First-principles data

Task: estimate the MACE-MPA-0 (machine-learned potential) result for In substituting for Au in BaAuGe [P63/mmc] (1 in 8).
Answer: energy of substitution 0.32 eV

Task: estimate the PBEsol+D3 result for Hg on the Zn site in monoclinic Zn2Sn2As3Sb [C2] (site fraction 1/8) (remark: doubtful: it includes the strain energy of another functional's geometry).
Answer: energy of substitution 0.15 eV